First-principles data

Formula; Space group; Case; Functional; Result
Hf₄GeSb₇; Pm, #6; 121Sb Mössbauer effect; DFT-r2SCAN; average Mössbauer isomer shift (IS) referenced to InSb 0.20 mm/s
K₆HgO₂; P-31m, #162; -; r²SCAN+rVV10; "bare conduction-electron plasma energy Ep 1.29 eV; minimum unscreened plasma energy over polarizations 1.17 eV; ħω of the lowest plasmon 1.54 eV; energy width of the transparent range above the plasmon 0.00 eV; solar-weighted absorptance of an optically thick sample 68 %; visible light transmittance of a 10 nm film 83 %"